Formula; System; Theory; Remark; Ionization potential [eV]
InGaSe2; sheet; r2SCAN; doubtful; 6.28